At the DFT-PBEsol level, LaGaTe2 [Pmc21] (remark: doubtful) shows a static relative permittivity of 25.0.
According to DFT-PBEsol, RbLaSSe [R3m] has a static relative permittivity of 12.6.
According to DFT-r2SCAN, MgSiAsP [I2_12_12_1, orthorhombic] has a static relative permittivity of 10.5.
At the r2SCAN+D3(BJ)-ATM level, SiS2 (silicon disulfide) [P3_221, trigonal] (1.5 GPa) shows a static relative permittivity of 8.4.